First-principles data

Compound & Symmetry & Functional & Remark & Theoretical energy gap [eV] & measured \\
\hline
C$_9$H$_{14}$N$_3$O$_{10}$S$_3$Sm & P$\bar{1}$, #2 & HSE & 4f levels left out & 4.47 & - \\
Pb$_2$CuO$_2$IBr & Cm, #8 & r²SCAN+rVV10 & - & 0.32 & - \\
Tl$_2$TmInBr$_6$ & R3, #146 & HSE & 4f levels left out & 3.33 & - \\
C8H5F3O2 & P21/c & HSE & - & 4.46 & - \\
SrPd(SeO$_3$)$_2$ & C2/c, #15 & HSE & - & 3.33 & - \\
In$_2$USnO$_8$ & Cmmm, #65 & HSE & - & 3.58 & - \\
LaInS$_2$ & R3m, #160 & HSE & - & 1.95 & - \\
Li$_3$MnPtO$_6$ & C2, #5 & HSE & - & 0.74 & - \\
Cr4N & I41md & r²SCAN & - & 0.00 & - \\
Sr$_3$OsN$_3$ & Cmcm, #63 & HSE & - & 0.53 & - \\
CaAg$_4$As$_2$ & R$\bar{3}$m, #166 & r²SCAN & - & 0.00 & - \\
Ag$_3$TeI & R3, #146 & HSE & - & 1.60 & - \\
Cs$_2$ZnCrS$_4$ & Fddd, #70 & HSE & - & 2.43 & - \\
PbCd$_6$O$_8$ & Fm$\bar{3}$m, #225 & HSE & - & 1.28 & - \\
HfOsAs & P$\bar{6}$2m, #189 & r²SCAN & - & 0.00 & band gap = 0 eV (C22 (Fe2P type), a metal, no gap) \\
ZrS$_2$ & R$\bar{3}$m, #166 & HSE & - & 1.59 & ZrS2 (C6, P-3m1): band gap = 1.68 eV (indirect) \\